First-principles data

Calculations on trigonal Rb2NaRhBr6 (P-3m1) with DFT-r2SCAN yield an electron effective mass m* of 1.11 m0.